DFT results

Formula; Space group; Theory; Formation energy from the elements [eV atom⁻¹]
SnTi6Pb5O18; Pmm2; r²SCAN+rVV10; -2.59
AlMo4N5; Pm; DFT (r2SCAN); -0.69
WIn4O5; P2_1/c; DFT (r2SCAN); -1.52
InNiCr2; C2/m; DFT (r2SCAN); -0.06